Calculated properties

monoclinic (P21/c) ZrO2 where La and Si occupy 12.5% and 6.25% of the cation sites and compensating vacancies occupy 3.12% of the O sites, fully relaxed Zr26La4Si2O62 supercell, one special quasi-random structure | r²SCAN+rVV10 | mean Born effective charge of La 4.28 e | mean Born effective charge of Zr 5.21 e | mean Born effective charge of Si 3.82 e | mean Born effective charge of O -2.58 e